With GGA-PBE, we obtain for Li2Cs2SiO4 (P-1) a CBM effective mass of 0.47 m₀.